Simulation summary

Crystal, Symmetry, Case, Method, Remark, Result
orthorhombic Mg₅Ag₆Ga, Immm, -, HISS, -, density of states within about 0.4 eV of the Fermi level 0.230 states/eV per atom
monoclinic Nb₂CrMn₃Ni₆, C2/m, with the lattice vectors of Nb₂CrMn₃Ru₆, DFT-PBEsol, -, density of states within about 0.4 eV of the Fermi level 1.107 states/eV per atom; spin polarisation near the Fermi level -19.84 %; largest spin moment on one atom 3.579 μB
tetragonal CsV₂S₂O, P4/mmm, -, r2SCAN+D3(BJ)-ATM, -, density of states within about 0.4 eV of the Fermi level 0.298 states/eV per atom; largest spin moment on one atom 1.722 μB
monoclinic AgAu₄PdSn₂, Pm, -, DFT-r2SCAN, -, density of states within about 0.4 eV of the Fermi level 0.334 states/eV per atom
Magnéli phase tungsten violet oxide, -, -, optB86b-vdW, -, density of states within about 0.4 eV of the Fermi level 0.190 states/eV per atom
Ag3Rh3Ir6Al4, Cm, -, r2SCAN+SOC, -, density of states within about 0.4 eV of the Fermi level 0.788 states/eV per atom
hexagonal Nb₄GaC₃, P6₃/mmc, (0001)-plane biaxial strain: +0.8%, DFT-PBEsol, -, "density of states within about 0.4 eV of the Fermi level 0.306 states/eV per atom; energy relative to the unstrained cell 2.119 meV/atom; mean in-plane stress, positive in tension 3.645 GPa"
tetragonal W₂MnPtNi₂, P4mm, (100)-plane biaxial strain: +1.6%, AM05, -, density of states within about 0.4 eV of the Fermi level 0.923 states/eV per atom; largest spin moment on one atom 2.746 μB
orthorhombic V₃Co₄Ge₂Si₂, Immm, -, DFT-r2SCAN, -, density of states within about 0.4 eV of the Fermi level 0.845 states/eV per atom; shear modulus (Hill average) 98.07 GPa; Young's modulus (Hill average) 254.4 GPa; Poisson's ratio (Hill average) 0.297; longitudinal speed of sound in a polycrystal 6.852 km/s; transverse speed of sound in a polycrystal 3.681 km/s
Co5Ti6, Immm, on the lattice of Co5Al6, DFT-PBEsol, -, density of states within about 0.4 eV of the Fermi level 1.103 states/eV per atom; shear modulus (Hill average) 50.54 GPa; Young's modulus (Hill average) 141.9 GPa; Poisson's ratio (Hill average) 0.404; longitudinal speed of sound in a polycrystal 6.572 km/s; transverse speed of sound in a polycrystal 2.639 km/s
cubic Ru₁₃Sn₃, Pm-3m, -, AM05, -, density of states within about 0.4 eV of the Fermi level 1.581 states/eV per atom; spin polarisation near the Fermi level -2.63 %; largest spin moment on one atom 1.381 μB
tetragonal Cr₂PdCu, P4/mmm, -, DFT-PBEsol, -, density of states within about 0.4 eV of the Fermi level 1.019 states/eV per atom; largest spin moment on one atom 2.077 μB
IrCu11, P-62m, -, DFT (LDA), -, density of states within about 0.4 eV of the Fermi level 0.419 states/eV per atom
hexagonal PtCd₁₅, P-6m2, -, optB88-vdW, -, density of states within about 0.4 eV of the Fermi level 0.259 states/eV per atom
monoclinic Ti₅Mo₃C₂N₂, C2, under +2.25% shear between [100] and [010], DFT-r2SCAN, -, density of states within about 0.4 eV of the Fermi level 0.580 states/eV per atom; energy relative to the unstrained cell 1.310 meV/atom; shear stress 1.890 GPa
rhombohedral Ti₂Ta₂Ru₂Co₃Ni₃, R3m, -, r2SCAN+rVV10, -, density of states within about 0.4 eV of the Fermi level 1.257 states/eV per atom
trigonal Ta₂TiSiC₄, P3m1, "P3m1 ordered phase, 30% dissimilar pairs", v2-sregTM, -, density of states within about 0.4 eV of the Fermi level 0.353 states/eV per atom
cubic Co₄CuSe₈, F-43m, uniaxial [001] strain of +2.4%, DFT-r2SCAN, -, "density of states within about 0.4 eV of the Fermi level 0.516 states/eV per atom; energy relative to the unstrained cell 1.894 meV/atom; uniaxial stress, positive in tension 1.512 GPa"
rhombohedral In₄SnSe₈, R3m, uniaxial [1-100] strain of +1.5%, DFT (LDA), -, density of states within about 0.4 eV of the Fermi level 0.407 states/eV per atom
PdSnSe4, P21/c, -, rev-vdW-DF2, doubtful: it relaxed to a cell whose proportions differ from the given one's by over 8%, density of states within about 0.4 eV of the Fermi level 0.495 states/eV per atom; shear modulus (Hill average) 10.44 GPa; Young's modulus (Hill average) 29.53 GPa; energy relative to the C2/m structure 88.11 meV/atom; Poisson's ratio (Hill average) 0.415; longitudinal speed of sound in a polycrystal 3.441 km/s
rhombohedral W₃Ti₂Si₂C₇, R3m, uniaxial [0001] strain of +2%, DFT-r2SCAN, -, "density of states within about 0.4 eV of the Fermi level 0.385 states/eV per atom; energy relative to the unstrained cell 4.383 meV/atom; uniaxial stress, positive in tension 5.572 GPa"
tetragonal Sc₈Fe₃RuPd₄, I4/mmm, uniaxial [001] strain of +1%, DFT-PBEsol, -, "density of states within about 0.4 eV of the Fermi level 0.484 states/eV per atom; energy relative to the unstrained cell 0.859 meV/atom; uniaxial stress, positive in tension 1.601 GPa"
MgPt2Ni, P4/mmm, spins alternating (001) planes, DFT-HSE06, -, density of states within about 0.4 eV of the Fermi level 0.325 states/eV per atom; largest spin moment on one atom 1.275 μB
tetragonal Ni₁₂AlSi₃, P4/mmm, "uniaxial [001] strain of +4.5%, laterally clamped", DFT-r2SCAN, -, "density of states within about 0.4 eV of the Fermi level 0.785 states/eV per atom; energy relative to the unstrained cell 20.46 meV/atom; uniaxial stress, positive in tension 13.40 GPa"
tetragonal Sc₄WMn₅, P4/mmm, AFM stacking of FM (110) layers, DFT-PBEsol, doubtful, density of states within about 0.4 eV of the Fermi level 1.405 states/eV per atom
Mo2WSnS8, Amm2, -, rVV10, -, density of states within about 0.4 eV of the Fermi level 0.404 states/eV per atom
trigonal Hf₂Co₃Zn, P-3m1, -, DFT-PBEsol, -, density of states within about 0.4 eV of the Fermi level 0.627 states/eV per atom; spin polarisation near the Fermi level 16.15 %; largest spin moment on one atom 0.541 μB
monoclinic Ba₂Mg₄CoPt, Pm, -, SOGGA11, -, density of states within about 0.4 eV of the Fermi level 0.878 states/eV per atom; spin polarisation near the Fermi level -27.40 %; largest spin moment on one atom 0.848 μB
Ta2Ir5RuAl4, I4/mmm, -, DFT-HSE06, -, density of states within about 0.4 eV of the Fermi level 0.290 states/eV per atom
trigonal V₅S₄Se₆, P3m1, uniaxial [1-100] strain of -1.2%, rMS-RPBEl, -, density of states within about 0.4 eV of the Fermi level 0.620 states/eV per atom
r-TiAl₂, -, (001)-plane biaxial strain: +2%, TPSS, -, density of states within about 0.4 eV of the Fermi level 0.464 states/eV per atom
rhombohedral TaNb₅C₆, R32, "biaxially strained by -1.5% in the (0001) plane, cell otherwise fixed", DFT-r2SCAN, -, "density of states within about 0.4 eV of the Fermi level 0.393 states/eV per atom; energy relative to the unstrained cell 11.57 meV/atom; mean in-plane stress, positive in tension -9.639 GPa"